reaction AlI3* → AlI2* + I* on Ni2Al3(10-11) / non-spin-polarized r2SCAN+rVV10//rev-vdW-DF2 in VASP (remark: the same calculation in rev-vdW-DF2 missed its lab check; these minima needn't be the lowest) / forward activation energy from the local minimum immediately preceding the transition state 0.323 eV / reverse barrier from the local minimum just after the transition state 0.191 eV